At the rev-vdW-DF2 level, 3R-WS2 (-0.5% uniaxial strain along [11-20]) shows an elastic strain energy of 0.355 meV/atom and an applied uniaxial stress (σ > 0 for tension) of -1.164 GPa. According to PET-OMAD-S (machine-learned potential), SrIrGe2 [R-3m] (+2.25% biaxial strain in the (0001) plane) has an elastic strain energy of 14.58 meV/atom and a mean biaxial stress (tension positive) of 4.941 GPa. At the r2SCAN+SOC level, rhombohedral Hg2Zn3SSe4 [R3m] (+3.6% biaxial strain in the (11-20) plane) shows an elastic strain energy of 20.47 meV/atom and a mean biaxial stress (tension positive) of 3.641 GPa. At the PBEsol level, tetragonal scheelite BiVO4 (+1% biaxial strain in the (001) plane) shows an elastic strain energy of 1.695 meV/atom and a mean biaxial stress (tension positive) of 2.130 GPa. At the BLYP level, trigonal NaHf2N3 [P-3m1] (+1% biaxial strain in the (0001) plane, other dimensions held) shows an elastic strain energy of 3.269 meV/atom and a mean biaxial stress (tension positive) of 4.411 GPa. At the BLYP level, rhombohedral InGaZnO4 [R3m] (+4.5% shear strain between [0001] and [11-20]) shows an elastic strain energy of 4.615 meV/atom and a shear stress of 2.600 GPa. At the PET-OMAD-S (machine-learned potential) level, tetragonal MgCdPt2In2 [P-4m2] (+2% biaxial strain in the (001) plane, other dimensions held) shows an elastic strain energy of 9.746 meV/atom and a mean biaxial stress (tension positive) of 3.557 GPa. At the PET-OMat-S (machine-learned potential) level, trigonal Sc2C [P-3m1] (-0.5% biaxial strain in the (0001) plane) shows an elastic strain energy of 0.660 meV/atom and a mean biaxial stress (tension positive) of -1.161 GPa. According to r²SCAN, Ca2MgPAs [Cmc21] (+1.6% biaxial strain in the (010) plane) has an elastic strain energy of 3.935 meV/atom and a mean biaxial stress (tension positive) of 1.578 GPa. According to mBEEF, tetragonal Be2SnGeAs4 [I-4] (+1% biaxial strain in the (001) plane) has an elastic strain energy of 1.823 meV/atom and a mean biaxial stress (tension positive) of 1.419 GPa. According to PBEsol, trigonal BaHfP2O8 [P-3m1] (+0.75% biaxial strain in the (0001) plane) has an elastic strain energy of 1.162 meV/atom and a mean biaxial stress (tension positive) of 1.657 GPa. At the MACE-MPA-0 (machine-learned potential) level, NaCuC2 [P4/mmm] (+1% uniaxial strain along [100]) shows an elastic strain energy of 0.224 meV/atom and an applied uniaxial stress (σ > 0 for tension) of 0.403 GPa. At the PBEsol level, GeSi4C4Sn [I-4] (+1.5% uniaxial strain along [001]) shows an elastic strain energy of 2.036 meV/atom and an applied uniaxial stress (σ > 0 for tension) of 3.370 GPa. According to PET-OMat-S (machine-learned potential), rhombohedral In5N4P [R3m] (-2.25% uniaxial strain along [0001], other dimensions held) has an elastic strain energy of 5.642 meV/atom and an applied uniaxial stress (σ > 0 for tension) of -4.529 GPa. At the PBEsol level, rhombohedral Sn2AsS [R-3m] (-3.6% uniaxial strain along [11-20], other dimensions held) (remark: doubtful) shows an elastic strain energy of 8.727 meV/atom. At the r2SCAN-L level, tetragonal BaZrO3 [I4/mcm] (-1.5% biaxial strain in the (001) plane) shows an elastic strain energy of 7.041 meV/atom and a mean biaxial stress (tension positive) of -4.647 GPa. According to r2SCAN+D4, Ag5BrI4 [I4/mmm] (+1% biaxial strain in the (110) plane) has an elastic strain energy of 1.071 meV/atom and a mean biaxial stress (tension positive) of 0.606 GPa. At the r2SCAN+D3(BJ)-ATM+SOC level, trigonal In5AlP4Sb2 [P3m1] (-0.75% uniaxial strain along [1-100]) shows an elastic strain energy of 0.368 meV/atom and an applied uniaxial stress (σ > 0 for tension) of -0.581 GPa. According to PET-OMAD-S+D3(BJ) (machine-learned potential), rhombohedral CuF3 [R-3c] (+1.2% biaxial strain in the (10-10) plane) has an elastic strain energy of 1.285 meV/atom and a mean biaxial stress (tension positive) of 1.418 GPa. According to r²SCAN, Al6P3AsSb2 [P3m1] (+0.5% uniaxial strain along [0001]) has an elastic strain energy of 0.270 meV/atom and an applied uniaxial stress (σ > 0 for tension) of 0.731 GPa. At the r2SCAN+D3(BJ) level, 1T-TiS2 [P-3m1] (+1.2% shear strain between [1-100] and [11-20]) shows an elastic strain energy of 0.538 meV/atom and a shear stress of 0.745 GPa. According to EAM (force field), β1-Cu3Al (-1% uniaxial strain along [001]) has an elastic strain energy of 0.054 meV/atom and an applied uniaxial stress (σ > 0 for tension) of -0.144 GPa. At the PBEsol level, monoclinic Cd4S3Te [Cm] (-0.5% uniaxial strain along [100]) shows an elastic strain energy of 0.093 meV/atom and an applied uniaxial stress (σ > 0 for tension) of -0.220 GPa. According to SevenNet-0 (machine-learned potential), rhombohedral MgCN2 [R-3m] (-1% biaxial strain in the (11-20) plane) has an elastic strain energy of 1.761 meV/atom and a mean biaxial stress (tension positive) of -2.543 GPa. At the BEEF-vdW level, cubic CsK2Sb [Fm-3m] (-3% biaxial strain in the (001) plane) shows an elastic strain energy of 4.977 meV/atom and a mean biaxial stress (tension positive) of -0.616 GPa. According to SevenNet-0 (machine-learned potential), CuSc2O [R3m] (+3% biaxial strain in the (0001) plane) has an elastic strain energy of 9.927 meV/atom and a mean biaxial stress (tension positive) of 3.836 GPa. At the MACE-MPA-0 (machine-learned potential) level, orthorhombic NbAu5 [Cmmm] (-0.8% uniaxial strain along [001]) (remark: doubtful: it relaxed to a cell whose proportions differ from the given one's by over 8%) shows an elastic strain energy of 0.209 meV/atom and an applied uniaxial stress (σ > 0 for tension) of -0.458 GPa. At the PBEsol level, β-BeO (-1% uniaxial strain along [001]) shows an elastic strain energy of 1.027 meV/atom and an applied uniaxial stress (σ > 0 for tension) of -4.170 GPa. According to PBEsol, orthorhombic CuSi2P3 [Imm2] (-3% biaxial strain in the (100) plane, other dimensions held) has an elastic strain energy of 27.30 meV/atom and a mean biaxial stress (tension positive) of -8.649 GPa. According to PET-OMAD-S (machine-learned potential), In2GaAlP3Sb [Cm] (+2% biaxial strain in the (001) plane) has an elastic strain energy of 5.066 meV/atom and a mean biaxial stress (tension positive) of 1.625 GPa. According to LDA, tetragonal SrTiO3 (+3.6% shear strain between [110] and [001]) has an elastic strain energy of 5.045 meV/atom and a shear stress of 4.060 GPa. At the r2SCAN+D3(BJ) level, AlInN2 [P-4m2] (+3% uniaxial strain along [100]) shows an elastic strain energy of 7.896 meV/atom and an applied uniaxial stress (σ > 0 for tension) of 6.521 GPa.